Task: estimate the r2SCAN result for a (010)-oriented In$_{2}$GeS surface (Pna2$_{1}$, No. 33).
Answer: IP 5.04 eV